Simulation summary

1. CuAu-type In0.5Ga0.5As, gallium-site silicon (Si_Ga), ordered alloy, ground-state structure in each charge state: HSE (remark: not checked against measurements) ΔE_form at ε_vol = -1.5% (hydrostatic), q = +1, E_F at VBM -16 meV, ΔE_form at ε_vol = +1.5% (hydrostatic), q = +1, E_F at VBM 15 meV, formation energy at -2% (001) biaxial strain relative to the unstrained crystal, charge state +1, Fermi level at the valence band maximum 37 meV, formation energy at +2% (001) biaxial strain relative to the unstrained crystal, charge state +1, Fermi level at the valence band maximum 5 meV, change in defect formation energy at -1% strain under uniaxial stress along [100] of the tetragonal cell for charge state +1, Fermi level at the VBM 47 meV, change in defect formation energy at +1% strain under uniaxial stress along [100] of the tetragonal cell for charge state +1, Fermi level at the VBM 27 meV
2. beta-silicon nitride, silicon-site titanium (Ti_Si), charge-state-specific ground-state geometry: HSE (remark: not checked against measurements) formation energy change ΔE_form of the defect in charge state 0 for a -1.5% hydrostatic change in cell volume 169 meV, formation energy change ΔE_form of the defect in charge state 0 for a +1.5% hydrostatic change in cell volume -166 meV, change in defect formation energy at -2% biaxial strain in the (001) plane for charge state 0 249 meV, change in defect formation energy at +2% biaxial strain in the (001) plane for charge state 0 -297 meV, formation enthalpy change of the defect in charge state 0 with uniaxial loading along [100] to -1% strain, preferred orientation 18 meV, formation enthalpy change of the defect in charge state 0 with uniaxial loading along [100] to +1% strain, preferred orientation -71 meV
3. 4H-silicon carbide in P63mc, silicon-site nickel (Ni_Si), charge-state-specific ground-state geometry: HSE (remark: not checked against measurements) ΔE_form at ε_vol = -1.5% (hydrostatic), q = -1, E_F at VBM 67 meV, ΔE_form at ε_vol = +1.5% (hydrostatic), q = -1, E_F at VBM -67 meV, formation energy at -2% (001) biaxial strain relative to the unstrained crystal, charge state -1, Fermi level at the valence band maximum 58 meV, formation energy at +2% (001) biaxial strain relative to the unstrained crystal, charge state -1, Fermi level at the valence band maximum -260 meV, strain-induced shift in formation energy for the lowest-energy defect orientation, uniaxial stress along [100], -1% strain, q = -1, E_F = E_VBM -40 meV, strain-induced shift in formation energy for the lowest-energy defect orientation, uniaxial stress along [100], +1% strain, q = -1, E_F = E_VBM -70 meV
4. L12 scandium trialuminide in Pm-3m, scandium-site cadmium (Cd_Sc): GGA-PBEsol (remark: not checked against measurements) hydrostatic strain-induced shift in formation energy at ΔV/V = -1.5% 54 meV, hydrostatic strain-induced shift in formation energy at ΔV/V = +1.5% -54 meV, ΔE_f at -2% biaxial strain in the (001) plane 93 meV, ΔE_f at +2% biaxial strain in the (001) plane -129 meV, ΔE^f (σ ∥ [100], ε = -1%) 20 meV, ΔE^f (σ ∥ [100], ε = +1%) -26 meV
5. hexagonal lanthanum oxide, lanthanum-site nickel (Ni_La), charge-state-specific ground-state geometry: HSE (remark: the supercell may bias an open shell's anisotropy; not checked against measurements) ΔE_form at ε_vol = -1.5% (hydrostatic), q = -1, E_F at VBM -28 meV, ΔE_form at ε_vol = +1.5% (hydrostatic), q = -1, E_F at VBM 6 meV, formation energy at -2% (001) biaxial strain relative to the unstrained crystal, charge state -1, Fermi level at the valence band maximum -316 meV, formation energy at +2% (001) biaxial strain relative to the unstrained crystal, charge state -1, Fermi level at the valence band maximum 88 meV, strain-induced shift in formation energy for the lowest-energy defect orientation, uniaxial stress along [100], -1% strain, q = -1, E_F = E_VBM -75 meV, strain-induced shift in formation energy for the lowest-energy defect orientation, uniaxial stress along [100], +1% strain, q = -1, E_F = E_VBM -20 meV
6. monoclinic hafnium oxide, oxygen–hafnium divacancy (V_O–V_Hf), charge-state-specific ground-state geometry: HSE (remark: the supercell may bias an open shell's anisotropy; a doubtful electronic state; not checked against measurements) ΔE_form at ε_vol = -1.5% (hydrostatic), q = -3, E_F at VBM 149 meV, ΔE_form at ε_vol = +1.5% (hydrostatic), q = -3, E_F at VBM -110 meV, formation energy at -2% (001) biaxial strain relative to the unstrained crystal, charge state -3, Fermi level at the valence band maximum 282 meV, formation energy at +2% (001) biaxial strain relative to the unstrained crystal, charge state -3, Fermi level at the valence band maximum -330 meV, formation energy change ΔE_form at the VBM for defect charge -3 (uniaxial stress ∥ [100], -1% strain) 151 meV, formation energy change ΔE_form at the VBM for defect charge -3 (uniaxial stress ∥ [100], +1% strain) -159 meV
7. gallium nitride, nitrogen–boron defect pair (N_i–B_Ga), charge-state-specific ground-state geometry: HSE (remark: not checked against measurements) ΔE_form at ε_vol = -1.5% (hydrostatic), q = -1, E_F at VBM -22 meV, ΔE_form at ε_vol = +1.5% (hydrostatic), q = -1, E_F at VBM 18 meV, formation energy at -2% (001) biaxial strain relative to the unstrained crystal, charge state -1, Fermi level at the valence band maximum 36 meV, formation energy at +2% (001) biaxial strain relative to the unstrained crystal, charge state -1, Fermi level at the valence band maximum -250 meV, strain-induced shift in formation energy for the lowest-energy defect orientation, uniaxial stress along [100], -1% strain, q = -1, E_F = E_VBM -148 meV, strain-induced shift in formation energy for the lowest-energy defect orientation, uniaxial stress along [100], +1% strain, q = -1, E_F = E_VBM -114 meV
8. cubic yttrium oxide, oxygen-site fluorine (F_O), charge-state-specific ground-state geometry: HSE (remark: not checked against measurements) ΔE_form at ε_vol = -1.5% (hydrostatic), q = +1, E_F at VBM 15 meV, ΔE_form at ε_vol = +1.5% (hydrostatic), q = +1, E_F at VBM -17 meV, change in defect formation energy at -2% biaxial strain in the (001) plane, most favorable orientation, charge state +1, Fermi level at the VBM 28 meV, change in defect formation energy at +2% biaxial strain in the (001) plane, most favorable orientation, charge state +1, Fermi level at the VBM 16 meV, strain-induced shift in formation energy for the lowest-energy defect orientation, uniaxial stress along [110], -1% strain, q = +1, E_F = E_VBM -1 meV, strain-induced shift in formation energy for the lowest-energy defect orientation, uniaxial stress along [110], +1% strain, q = +1, E_F = E_VBM -1 meV
9. rhodium, substitutional cobalt (Co_Rh): GGA-PBEsol (remark: this method missed its lab check) hydrostatic strain-induced shift in formation energy at ΔV/V = -1.5% -71 meV, hydrostatic strain-induced shift in formation energy at ΔV/V = +1.5% 64 meV, ΔE_f at -2% biaxial strain in the (111) plane -164 meV, ΔE_f at +2% biaxial strain in the (111) plane 106 meV, ΔE^f (σ ∥ [100], ε = -1%) -20 meV, ΔE^f (σ ∥ [100], ε = +1%) 15 meV
10. B2 ruthenium aluminide, aluminum-site molybdenum (Mo_Al): GGA-PBEsol (remark: not checked against measurements) hydrostatic strain-induced shift in formation energy at ΔV/V = -1.5% 60 meV, hydrostatic strain-induced shift in formation energy at ΔV/V = +1.5% -54 meV, ΔE_f at -2% biaxial strain in the (001) plane 101 meV, ΔE_f at +2% biaxial strain in the (001) plane -54 meV, ΔE^f (σ ∥ [100], ε = -1%) 16 meV, ΔE^f (σ ∥ [100], ε = +1%) -12 meV
11. silicon, iridium interstitial (Ir_i), charge-state-specific ground-state geometry: HSE (remark: the spin is unsure) ΔE_form at ε_vol = -1.5% (hydrostatic), q = +1, E_F at VBM 128 meV, ΔE_form at ε_vol = +1.5% (hydrostatic), q = +1, E_F at VBM -122 meV, change in defect formation energy at -2% biaxial strain in the (001) plane, most favorable orientation, charge state +1, Fermi level at the VBM 179 meV, change in defect formation energy at +2% biaxial strain in the (001) plane, most favorable orientation, charge state +1, Fermi level at the VBM -106 meV, strain-induced shift in formation energy for the lowest-energy defect orientation, uniaxial stress along [110], -1% strain, q = +1, E_F = E_VBM 59 meV, strain-induced shift in formation energy for the lowest-energy defect orientation, uniaxial stress along [110], +1% strain, q = +1, E_F = E_VBM -57 meV
12. germanium, zinc interstitial (Zn_i), charge-state-specific ground-state geometry: HSE ΔE_form at ε_vol = -1.5% (hydrostatic), q = +2, E_F at VBM 115 meV, ΔE_form at ε_vol = +1.5% (hydrostatic), q = +2, E_F at VBM -110 meV, formation energy change ΔE_form at the VBM for defect charge +2 (uniaxial stress ∥ [110], +1% strain) 38 meV
13. monoclinic zirconia, oxygen-site chlorine (Cl_O), charge-state-specific ground-state geometry: HSE (remark: the supercell may bias an open shell's anisotropy; not checked against measurements) formation energy change ΔE_form of the defect in charge state 0 for a -1.5% hydrostatic change in cell volume 98 meV, formation energy change ΔE_form of the defect in charge state 0 for a +1.5% hydrostatic change in cell volume -133 meV, change in defect formation energy at -2% biaxial strain in the (001) plane for charge state 0 522 meV, change in defect formation energy at +2% biaxial strain in the (001) plane for charge state 0 -453 meV, formation energy relative to the unstrained crystal at -1% strain under [100] uniaxial stress, defect charge 0 19 meV, formation energy relative to the unstrained crystal at +1% strain under [100] uniaxial stress, defect charge 0 -28 meV
14. alpha-alumina in R-3c, hydrogen–carbon defect pair (H_i–C_O), charge-state-specific ground-state geometry: HSE (remark: not checked against measurements) ΔE_form at ε_vol = -1.5% (hydrostatic), q = +1, E_F at VBM 175 meV, ΔE_form at ε_vol = +1.5% (hydrostatic), q = +1, E_F at VBM -175 meV, formation energy at -2% (001) biaxial strain relative to the unstrained crystal, charge state +1, Fermi level at the valence band maximum 467 meV, formation energy at +2% (001) biaxial strain relative to the unstrained crystal, charge state +1, Fermi level at the valence band maximum -264 meV, strain-induced shift in formation energy for the lowest-energy defect orientation, uniaxial stress along [100], -1% strain, q = +1, E_F = E_VBM 66 meV, strain-induced shift in formation energy for the lowest-energy defect orientation, uniaxial stress along [100], +1% strain, q = +1, E_F = E_VBM -66 meV
15. rhombohedral lanthanum aluminate in R-3c, aluminum-site silicon (Si_Al), charge-state-specific ground-state geometry: HSE (remark: rough, as the host's stress is far from linear; not checked against measurements) ΔE_form at ε_vol = -1.5% (hydrostatic), q = +1, E_F at VBM -85 meV, ΔE_form at ε_vol = +1.5% (hydrostatic), q = +1, E_F at VBM 82 meV, formation energy at +2% (001) biaxial strain relative to the unstrained crystal, charge state +1, Fermi level at the valence band maximum 265 meV, formation energy change ΔE_form at the VBM for defect charge +1 (uniaxial stress ∥ [100], -1% strain) 59 meV, formation energy change ΔE_form at the VBM for defect charge +1 (uniaxial stress ∥ [100], +1% strain) 55 meV
16. bixbyite In2O3 in Ia-3, F on O's site next to interstitial F, in its lowest form at each charge: HSE (remark: the supercell may bias an open shell's anisotropy; not checked against measurements) ΔE_form at ε_vol = -1.5% (hydrostatic), q = +1, E_F at VBM 150 meV, ΔE_form at ε_vol = +1.5% (hydrostatic), q = +1, E_F at VBM -146 meV, change in defect formation energy at +2% biaxial strain in the (001) plane, most favorable orientation, charge state +1, Fermi level at the VBM -218 meV, strain-induced shift in formation energy for the lowest-energy defect orientation, uniaxial stress along [110], -1% strain, q = +1, E_F = E_VBM 6 meV, strain-induced shift in formation energy for the lowest-energy defect orientation, uniaxial stress along [110], +1% strain, q = +1, E_F = E_VBM -81 meV
17. aluminum nitride, aluminum-site chromium (Cr_Al), charge-state-specific ground-state geometry: HSE (remark: not checked against measurements) ΔE_form at ε_vol = -1.5% (hydrostatic), q = -1, E_F at VBM 117 meV, ΔE_form at ε_vol = +1.5% (hydrostatic), q = -1, E_F at VBM -117 meV, formation energy at -2% (001) biaxial strain relative to the unstrained crystal, charge state -1, Fermi level at the valence band maximum 464 meV, formation energy at +2% (001) biaxial strain relative to the unstrained crystal, charge state -1, Fermi level at the valence band maximum -527 meV, strain-induced shift in formation energy for the lowest-energy defect orientation, uniaxial stress along [100], -1% strain, q = -1, E_F = E_VBM 88 meV, strain-induced shift in formation energy for the lowest-energy defect orientation, uniaxial stress along [100], +1% strain, q = -1, E_F = E_VBM -96 meV
18. ordered Hf0.5Zr0.5O2 in Pc, hydrogen–silicon defect pair (H_i–Si_Hf), ordered alloy, ground-state structure in each charge state: HSE (remark: not checked against measurements) ΔE_form at ε_vol = -1.5% (hydrostatic), q = +1, E_F at VBM -31 meV, ΔE_form at ε_vol = +1.5% (hydrostatic), q = +1, E_F at VBM 4 meV, formation energy at -2% (001) biaxial strain relative to the unstrained crystal, charge state +1, Fermi level at the valence band maximum -92 meV, formation energy at +2% (001) biaxial strain relative to the unstrained crystal, charge state +1, Fermi level at the valence band maximum -117 meV, formation energy change ΔE_form at the VBM for defect charge +1 (uniaxial stress ∥ [100], -1% strain) 102 meV, formation energy change ΔE_form at the VBM for defect charge +1 (uniaxial stress ∥ [100], +1% strain) -127 meV
19. C16 copper dialuminide, aluminum-site ruthenium (Ru_Al): GGA-PBEsol (remark: not checked against measurements) hydrostatic strain-induced shift in formation energy at ΔV/V = -1.5% -63 meV, hydrostatic strain-induced shift in formation energy at ΔV/V = +1.5% 62 meV, ΔE_f at -2% biaxial strain in the (001) plane 23 meV, ΔE_f at +2% biaxial strain in the (001) plane -114 meV, ΔE^f (σ ∥ [100], ε = -1%) 1 meV, ΔE^f (σ ∥ [100], ε = +1%) -20 meV
20. molybdenum, substitutional yttrium (Y_Mo): GGA-PBEsol (remark: this method missed its lab check) hydrostatic strain-induced shift in formation energy at ΔV/V = -1.5% 180 meV, hydrostatic strain-induced shift in formation energy at ΔV/V = +1.5% -184 meV, ΔE_f at -2% biaxial strain in the (110) plane 256 meV, ΔE_f at +2% biaxial strain in the (110) plane -273 meV, ΔE^f (σ ∥ [100], ε = -1%) 58 meV, ΔE^f (σ ∥ [100], ε = +1%) -60 meV
21. HfSiO4 in I41/amd, La on Hf's site, in its lowest form at each charge: HSE (remark: not checked against measurements) ΔE_form at ε_vol = -1.5% (hydrostatic), q = -1, E_F at VBM 395 meV, ΔE_form at ε_vol = +1.5% (hydrostatic), q = -1, E_F at VBM -387 meV, formation energy at -2% (001) biaxial strain relative to the unstrained crystal, charge state -1, Fermi level at the valence band maximum 746 meV, formation energy at +2% (001) biaxial strain relative to the unstrained crystal, charge state -1, Fermi level at the valence band maximum -665 meV, strain-induced shift in formation energy for the lowest-energy defect orientation, uniaxial stress along [100], -1% strain, q = -1, E_F = E_VBM 171 meV, strain-induced shift in formation energy for the lowest-energy defect orientation, uniaxial stress along [100], +1% strain, q = -1, E_F = E_VBM -164 meV
22. theta-tantalum nitride, tantalum-site rhenium (Re_Ta): GGA-PBEsol (remark: not checked against measurements) hydrostatic strain-induced shift in formation energy at ΔV/V = -1.5% -77 meV, hydrostatic strain-induced shift in formation energy at ΔV/V = +1.5% 74 meV, ΔE_f at -2% biaxial strain in the (001) plane -131 meV, ΔE_f at +2% biaxial strain in the (001) plane 100 meV, ΔE^f (σ ∥ [100], ε = -1%) -13 meV, ΔE^f (σ ∥ [100], ε = +1%) 28 meV
23. disilicon dinitride oxide in Cmc21, vacancy–oxygen defect pair (V_N–O_N), charge-state-specific ground-state geometry: HSE (remark: the supercell may bias an open shell's anisotropy; not checked against measurements) ΔE_form at ε_vol = -1.5% (hydrostatic), q = -1, E_F at VBM 53 meV, ΔE_form at ε_vol = +1.5% (hydrostatic), q = -1, E_F at VBM -59 meV, formation energy at -2% (001) biaxial strain relative to the unstrained crystal, charge state -1, Fermi level at the valence band maximum 250 meV, formation energy at +2% (001) biaxial strain relative to the unstrained crystal, charge state -1, Fermi level at the valence band maximum -328 meV, formation energy change ΔE_form at the VBM for defect charge -1 (uniaxial stress ∥ [100], -1% strain) -20 meV, formation energy change ΔE_form at the VBM for defect charge -1 (uniaxial stress ∥ [100], +1% strain) 5 meV
24. magnesium oxide, hydrogen–aluminum defect pair (H_i–Al_Mg), charge-state-specific ground-state geometry: HSE (remark: the pair may not be bound; not checked against measurements) ΔE_form at ε_vol = -1.5% (hydrostatic), q = +2, E_F at VBM 42 meV, ΔE_form at ε_vol = +1.5% (hydrostatic), q = +2, E_F at VBM -42 meV, change in defect formation energy at -2% biaxial strain in the (001) plane, most favorable orientation, charge state +2, Fermi level at the VBM 152 meV, change in defect formation energy at +2% biaxial strain in the (001) plane, most favorable orientation, charge state +2, Fermi level at the VBM -53 meV, strain-induced shift in formation energy for the lowest-energy defect orientation, uniaxial stress along [110], -1% strain, q = +2, E_F = E_VBM 61 meV, strain-induced shift in formation energy for the lowest-energy defect orientation, uniaxial stress along [110], +1% strain, q = +2, E_F = E_VBM 46 meV
25. zinc blende Si0.5Ge0.5, carbon interstitial (C_i), ordered alloy, ground-state structure in each charge state: HSE (remark: not checked against measurements) ΔE_form at ε_vol = -1.5% (hydrostatic), q = +1, E_F at VBM 87 meV, ΔE_form at ε_vol = +1.5% (hydrostatic), q = +1, E_F at VBM -85 meV, change in defect formation energy at -2% biaxial strain in the (001) plane, most favorable orientation, charge state +1, Fermi level at the VBM -75 meV, change in defect formation energy at +2% biaxial strain in the (001) plane, most favorable orientation, charge state +1, Fermi level at the VBM -140 meV, strain-induced shift in formation energy for the lowest-energy defect orientation, uniaxial stress along [110], -1% strain, q = +1, E_F = E_VBM -27 meV, strain-induced shift in formation energy for the lowest-energy defect orientation, uniaxial stress along [110], +1% strain, q = +1, E_F = E_VBM -35 meV
26. alpha-titanium, substitutional beryllium (Be_Ti): GGA-PBEsol (remark: this method missed its lab check) hydrostatic strain-induced shift in formation energy at ΔV/V = -1.5% -93 meV, hydrostatic strain-induced shift in formation energy at ΔV/V = +1.5% 88 meV, ΔE_f at -2% biaxial strain in the (001) plane -150 meV, ΔE_f at +2% biaxial strain in the (001) plane 97 meV, ΔE^f (σ ∥ [100], ε = -1%) -17 meV, ΔE^f (σ ∥ [100], ε = +1%) 20 meV
27. MnP-type nickel monosilicide in Pnma, silicon antisite on the nickel site (Si_Ni): GGA-PBEsol (remark: not checked against measurements) hydrostatic strain-induced shift in formation energy at ΔV/V = -1.5% 87 meV, hydrostatic strain-induced shift in formation energy at ΔV/V = +1.5% -87 meV, ΔE_f at -2% biaxial strain in the (001) plane 154 meV, ΔE_f at +2% biaxial strain in the (001) plane -234 meV, ΔE^f (σ ∥ [100], ε = -1%) -26 meV, ΔE^f (σ ∥ [100], ε = +1%) 17 meV
28. alpha-quartz silica in P3221, oxygen divacancy (V_O–V_O), charge-state-specific ground-state geometry: HSE (remark: the supercell may bias an open shell's anisotropy; not checked against measurements) ΔE_form at ε_vol = -1.5% (hydrostatic), q = -1, E_F at VBM -37 meV, ΔE_form at ε_vol = +1.5% (hydrostatic), q = -1, E_F at VBM 35 meV, formation energy at -2% (001) biaxial strain relative to the unstrained crystal, charge state -1, Fermi level at the valence band maximum -127 meV, formation energy at +2% (001) biaxial strain relative to the unstrained crystal, charge state -1, Fermi level at the valence band maximum 109 meV, strain-induced shift in formation energy for the lowest-energy defect orientation, uniaxial stress along [100], -1% strain, q = -1, E_F = E_VBM -34 meV, strain-induced shift in formation energy for the lowest-energy defect orientation, uniaxial stress along [100], +1% strain, q = -1, E_F = E_VBM 13 meV
29. rutile tin dioxide, tin-site aluminum (Al_Sn), charge-state-specific ground-state geometry: HSE (remark: the supercell may bias an open shell's anisotropy; not checked against measurements) ΔE_form at ε_vol = -1.5% (hydrostatic), q = +1, E_F at VBM -106 meV, ΔE_form at ε_vol = +1.5% (hydrostatic), q = +1, E_F at VBM 93 meV, formation energy at -2% (001) biaxial strain relative to the unstrained crystal, charge state +1, Fermi level at the valence band maximum -158 meV, formation energy at +2% (001) biaxial strain relative to the unstrained crystal, charge state +1, Fermi level at the valence band maximum 76 meV, strain-induced shift in formation energy for the lowest-energy defect orientation, uniaxial stress along [100], -1% strain, q = +1, E_F = E_VBM -20 meV, strain-induced shift in formation energy for the lowest-energy defect orientation, uniaxial stress along [100], +1% strain, q = +1, E_F = E_VBM 5 meV
30. alpha-molybdenum disilicide in I4/mmm, molybdenum-site vanadium: GGA-PBEsol (remark: not checked against measurements) hydrostatic strain-induced shift in formation energy at ΔV/V = -1.5% -53 meV, hydrostatic strain-induced shift in formation energy at ΔV/V = +1.5% 48 meV, ΔE_f at -2% biaxial strain in the (001) plane -177 meV, ΔE_f at +2% biaxial strain in the (001) plane 149 meV, ΔE^f (σ ∥ [100], ε = -1%) -34 meV, ΔE^f (σ ∥ [100], ε = +1%) 26 meV
31. CaF2-type nickel disilicide, silicon-site tin (Sn_Si): GGA-PBEsol (remark: not checked against measurements) hydrostatic strain-induced shift in formation energy at ΔV/V = -1.5% 165 meV, hydrostatic strain-induced shift in formation energy at ΔV/V = +1.5% -159 meV, ΔE_f at -2% biaxial strain in the (001) plane 140 meV, ΔE_f at +2% biaxial strain in the (001) plane -104 meV, ΔE^f (σ ∥ [100], ε = -1%) 19 meV, ΔE^f (σ ∥ [100], ε = +1%) -17 meV
32. B20 CoSi in P213, vacancy of Si: GGA-PBEsol (remark: not checked against measurements) hydrostatic strain-induced shift in formation energy at ΔV/V = -1.5% -61 meV, hydrostatic strain-induced shift in formation energy at ΔV/V = +1.5% 49 meV, ΔE_f at -2% biaxial strain in the (001) plane -127 meV, ΔE_f at +2% biaxial strain in the (001) plane 54 meV, ΔE^f (σ ∥ [100], ε = -1%) -20 meV, ΔE^f (σ ∥ [100], ε = +1%) 13 meV